{"formula": "Ba2Li2HfS5", "sg": "C2/m", "xc": "r2SCAN", "mean distance from the Li site to its 4 nearest neighbours [Å]": 2.406}